First-principles data

Mn at the Σ3 (111)[1-10] symmetric tilt grain boundary (coherent twin) in fcc Rh, substituting for Rh, 1.33 solute atoms per nm² by DFT (r2SCAN) -> shortest Mn-Rh contact 2.68 angstrom, Bader partial charge on the Mn solute 0.90 e, segregation-induced normal expansion of the grain boundary, relative to the undecorated boundary 0.00 angstrom, magnetic moment of the Mn solute 3.63 μ_B